Pb3SeTe2 (P-3m1) by GW (G0W0 from HSE06) -> calculated minimum vertical band gap 1.129 eV
Ca₂Ir₄GaSi₃ (P4̄m2, no. 115) by AM05 -> density of states within about 0.2 eV of the Fermi energy 0.387 states/eV per atom
Mn3Fe2Co2 (R3m) by MEAM (force field) -> isotropic shear modulus μ (Hill approximation) 54.14 GPa, Hill Young's modulus E_H 146.7 GPa, elastic stiffness constant C11 256.5 GPa, elastic stiffness constant C12 128.6 GPa, elastic stiffness constant C13 118.0 GPa, elastic stiffness constant C33 274.0 GPa
PtAu₂AgIn₂ (R3m, no. 160), external pressure of 4.5 GPa by PBEsol -> mean atomic volume 20.0 A^3/atom
LuCrRh6 (P4/mmm) by r2SCAN -> formation energy per atom -0.32 eV atom⁻¹
Mn₅Ir₄ (I4/mmm, no. 139), external pressure of 3 GPa by MACE-MPA-0 (machine-learned potential) (remark: not the ground state) -> mean atomic volume 12.6 A^3/atom
Au₆PNbS₈ (P4̄m2, no. 115) by HSE06 -> mean atomic volume 28.7 A^3/atom
caesium lead bromide (R3̄c, no. 167) by SevenNet-0 (machine-learned potential) -> formation energy per atom -1.43 eV atom⁻¹